Formula; System; Functional; Remark; Average BEC of Sr along a [e]; avg. Sr Born effective charge (BEC, bb component) [e]; Site-averaged BEC of Sr along c [e]; Average BEC of Ca along a [e]; avg. Ca Born effective charge (BEC, bb component) [e]; Site-averaged BEC of Ca along c [e]
perovskite (SrTiO3)_8 containing 4 substitutional Ca at Sr positions; one quasi-random cell, (111) film at -2% biaxial strain, space group P1, pseudocubic axes a ≤ b ≤ c; PBEsol on r²SCAN+rVV10 geometries; not checked against measurements; 2.53; 2.52; 2.50; 2.42; 2.48; 2.63